DFT results

When trigonal As3Ga2In (11-20) in P3m1, trigonal (8.2 Å thick film) is calculated with PET-MAD-S 1.6 (machine-learned potential), the surface formation energy is 0.58 J/m². When rhombohedral NiRu (10-10) in R-3m, rhombohedral (5.3 Å thick film) is calculated with MACE-MPA-0 (machine-learned potential), the surface formation energy is 2.37 J/m². We ran MACE-MPA-0 (machine-learned potential) on orthorhombic AlB2P3 (110) in Cmc2_1, orthorhombic (15.5 Å thick film) and found that its surface formation energy is 0.83 J/m². When orthorhombic PdSi (100) (8.4 Å thick film) is calculated with PET-OMat-S (machine-learned potential), the surface formation energy is 1.38 J/m². We ran PET-OMat-S (machine-learned potential) on trigonal CNNb2 (11-20) in P3m1, trigonal (4.9 Å thick film) and found that its surface formation energy is 1.33 J/m². We ran rev-vdW-DF2 on tetragonal ordered Sn0.75Si0.25 (110) in I-42d, tetragonal (8.4 Å thick film) (remark: doubtful: it includes the strain energy of another functional's geometry) and found that its surface formation energy is 0.62 J/m². When orthorhombic Ge2NiTi (100) in Pmn2_1, orthorhombic (5.8 Å thick film) is calculated with PBEsol, the surface formation energy is 1.32 J/m². We ran PBE on rock-salt CZr (110) in Fm-3m, cubic (11.6 Å thick film) (remark: doubtful: it includes the strain energy of another functional's geometry) and found that its surface formation energy is 3.25 J/m². Measurements on CZr (Fm-3m) find a mean surface energy of 0.9 J/m².